Simulation summary

tetragonal PbTiO$_3$ in No. 99, +2% (110) biaxial strain, out-of-plane dimension fixed / DFT (PBEsol) (remark: doubtful) / electron effective mass 0.87 electron masses
orthorhombic SnGe$_2$O$_6$ in No. 21, at p = 5 GPa / DFT (PBE) / electron effective mass 0.41 electron masses
Mo4Se5Te3 in P3m1 / PBE+D3(BJ) (remark: doubtful: the gap is so narrow that the bands may be inverted) / electron effective mass 0.56 electron masses
CuCrO2 in C2/m / DFT (r2SCAN) / electron effective mass 0.85 electron masses
trigonal Ga$_6$Al$_2$P$_7$As in No. 156, ε$_{biax}$ = +0.75% in the (0001) plane / DFT (PBEsol) / electron effective mass 0.18 electron masses
monoclinic CdHgZn$_2$S$_4$ in No. 8 / DFT (PBE) / electron effective mass 0.11 electron masses
HfZrS$_4$, two-dimensional crystal, uniaxial strain of +2.4% parallel to the shortest primitive vector / DFT (PBEsol) / electron effective mass 0.40 electron masses
MgCdIn4S8 in F-43m / DFT (PBE) / electron effective mass 0.13 electron masses
tetragonal BeCaO$_2$ in No. 122 / vdW-DF-cx (remark: doubtful) / electron effective mass 2.83 electron masses
As$_2$SeS$_2$, two-dimensional crystal, ε$_{biax}$ = +1% in plane / DFT (PBE) / electron effective mass 1.16 electron masses
GaSc4InN6 in C2/m / DFT (PBE) / electron effective mass 0.42 electron masses
WMoO6 in P21/m, +3% biaxial strain in the (001) plane, other dimensions held / rev-vdW-DF2 / electron effective mass 0.80 electron masses
CaCsIBr2 in P4/mmm / DFT (PBE) / electron effective mass 0.32 electron masses
hexagonal AlBN$_2$ in No. 187 / PBE+D3 / electron effective mass 0.81 electron masses
Mg2CdZn3O6 in P3m1, +1.2% biaxial strain in the (11-20) plane / r2SCAN+D4 / electron effective mass 0.28 electron masses
tetragonal KLaSn$_2$O$_6$ in No. 123, uniaxial strain ∥ [001]: +1.5% / DFT (PBEsol) / electron effective mass 0.20 electron masses
monoclinic Sc$_6$AlN$_7$ in No. 12 / r2SCAN+rVV10 (remark: doubtful) / electron effective mass 0.27 electron masses
monoclinic Na$_5$LiF$_6$ in No. 12, uniaxial strain ∥ [100]: -0.5% / DFT (PBEsol) / electron effective mass 0.58 electron masses
SrPbZrTiO6 in P4mm / DFT (r2SCAN) (remark: doubtful) / electron effective mass 0.81 electron masses
monoclinic MgGaSe$_2$I in No. 10 / DFT (PBEsol) / electron effective mass 0.14 electron masses
Ga5AlP3As3 in Cm / DFT (r2SCAN) / electron effective mass 0.14 electron masses
tetragonal LiLaSn$_2$O$_6$ in No. 123 / DFT (PBEsol) / electron effective mass 0.23 electron masses
trigonal Pb$_2$SbBr in No. 156 / WC / electron effective mass 0.37 electron masses
InGaAlAs3 in Imm2 / DFT (PBEsol) / electron effective mass 0.04 electron masses